NbAu4 (space group I4/m) was studied in r2SCAN, where its transport spin polarisation Pt (negative for minority spin) equals -1 %, its smallest unscreened plasma frequency for any polarisation direction equals 3.07 eV, its largest plasma energy ħω_p along any direction equals 3.77 eV, its resistivity × mean free path (ρλ) equals 20.9 10⁻¹⁶ Ω m², its ρλ along the best axis equals 17.4 10⁻¹⁶ Ω m² and its ρ0λ along the worst transport axis equals 23.2 10⁻¹⁶ Ω m².
Within r²SCAN+rVV10, PbBi3 (space group Im-3m) is found to have a transport spin polarisation Pt (negative for minority spin) of 0.00 %, a Fermi velocity (RMS average) of 13.50 10⁵ m/s, a smallest unscreened plasma frequency for any polarisation direction of 7.83 eV, a resistivity × mean free path (ρλ) of 11.6 10⁻¹⁶ Ω m², a ρλ along the best axis of 11.6 10⁻¹⁶ Ω m² and a ρ0λ along the worst transport axis of 11.6 10⁻¹⁶ Ω m².
Within r²SCAN+rVV10, trigonal PbGeAsO6 (space group No. 149) is found to have a transport spin polarisation Pt (negative for minority spin) of 0.00 %, a Fermi velocity (RMS average) of 4.17 10⁵ m/s, a smallest unscreened plasma frequency for any polarisation direction of 2.59 eV, a resistivity × mean free path (ρλ) of 24.6 10⁻¹⁶ Ω m², a ρλ along the best axis of 18.3 10⁻¹⁶ Ω m² and a ρ0λ along the worst transport axis of 29.8 10⁻¹⁶ Ω m².
Within r2SCAN, hexagonal intermetallic HfZr (space group No. 187) is found to have a transport spin polarisation Pt (negative for minority spin) of 0.00 %, a smallest unscreened plasma frequency for any polarisation direction of 3.80 eV, a largest plasma energy ħω_p along any direction of 4.00 eV, a resistivity × mean free path (ρλ) of 15.3 10⁻¹⁶ Ω m², a ρλ along the best axis of 14.7 10⁻¹⁶ Ω m² and a ρ0λ along the worst transport axis of 15.6 10⁻¹⁶ Ω m².
rhombohedral intermetallic Cd5Bi2 (space group No. 166) was studied in r²SCAN+D4, where its transport spin polarisation Pt (negative for minority spin) equals 0.00 %, its Fermi velocity (RMS average) equals 9.98 10⁵ m/s, its Drude plasma frequency for E ∥ a equals 7.58 eV, its plasma frequency for light polarized along b equals 7.58 eV, its plasma frequency for light polarized along c equals 4.44 eV and its smallest unscreened plasma frequency for any polarisation direction equals 4.44 eV.
Within r2SCAN, L12 Ag3Mg is found to have a transport spin polarisation Pt (negative for minority spin) of 0.00 %, a smallest unscreened plasma frequency for any polarisation direction of 8.84 eV, a largest plasma energy ħω_p along any direction of 8.84 eV, a resistivity × mean free path (ρλ) of 8.8 10⁻¹⁶ Ω m², a ρλ along the best axis of 8.8 10⁻¹⁶ Ω m² and a ρ0λ along the worst transport axis of 8.8 10⁻¹⁶ Ω m².
Within r²SCAN+rVV10, NbTe3 (space group Cmcm) is found to have a transport spin polarisation Pt (negative for minority spin) of 0.00 %, a Fermi velocity (RMS average) of 4.92 10⁵ m/s, a smallest unscreened plasma frequency for any polarisation direction of 1.50 eV, a resistivity × mean free path (ρλ) of 25.6 10⁻¹⁶ Ω m², a ρλ along the best axis of 13.3 10⁻¹⁶ Ω m² and a ρ0λ along the worst transport axis of 98.6 10⁻¹⁶ Ω m².
monoclinic indium sulfide (In3S4) (space group No. 12) was studied in r2SCAN, where its transport spin polarisation Pt (negative for minority spin) equals 0.00 %, its smallest unscreened plasma frequency for any polarisation direction equals 1.39 eV, its largest plasma energy ħω_p along any direction equals 4.23 eV, its resistivity × mean free path (ρλ) equals 34.1 10⁻¹⁶ Ω m², its ρλ along the best axis equals 22.8 10⁻¹⁶ Ω m² and its ρ0λ along the worst transport axis equals 200.9 10⁻¹⁶ Ω m².
Within r2SCAN, NbW3 (space group Immm) is found to have a transport spin polarisation Pt (negative for minority spin) of 0.00 %, a smallest unscreened plasma frequency for any polarisation direction of 6.53 eV, a largest plasma energy ħω_p along any direction of 6.90 eV, a resistivity × mean free path (ρλ) of 10.4 10⁻¹⁶ Ω m², a ρλ along the best axis of 10.0 10⁻¹⁶ Ω m² and a ρ0λ along the worst transport axis of 11.2 10⁻¹⁶ Ω m².
tetragonal intermetallic Nd2Bi (space group No. 139) was studied in r²SCAN+rVV10, where its transport spin polarisation Pt (negative for minority spin) equals 32 %, its Fermi velocity (RMS average) equals 3.53 10⁵ m/s, its smallest unscreened plasma frequency for any polarisation direction equals 1.91 eV, its resistivity × mean free path (ρλ) equals 23.9 10⁻¹⁶ Ω m², its ρλ along the best axis equals 19.7 10⁻¹⁶ Ω m² and its ρ0λ along the worst transport axis equals 42.2 10⁻¹⁶ Ω m².
Pa3Tc2RuSn3 (space group P-62m) was studied in r2SCAN, where its transport spin polarisation Pt (negative for minority spin) equals 0.00 %, its smallest unscreened plasma frequency for any polarisation direction equals 1.85 eV, its largest plasma energy ħω_p along any direction equals 2.18 eV, its resistivity × mean free path (ρλ) equals 27.7 10⁻¹⁶ Ω m², its ρλ along the best axis equals 24.3 10⁻¹⁶ Ω m² and its ρ0λ along the worst transport axis equals 29.8 10⁻¹⁶ Ω m².
cubic barium bismuth cadmium oxide (Ba2BiCdO6) (space group No. 225) was studied in r2SCAN, where its transport spin polarisation Pt (negative for minority spin) equals 0.00 %, its smallest unscreened plasma frequency for any polarisation direction equals 2.71 eV, its largest plasma energy ħω_p along any direction equals 2.71 eV, its resistivity × mean free path (ρλ) equals 25.6 10⁻¹⁶ Ω m², its ρλ along the best axis equals 25.6 10⁻¹⁶ Ω m² and its ρ0λ along the worst transport axis equals 25.6 10⁻¹⁶ Ω m².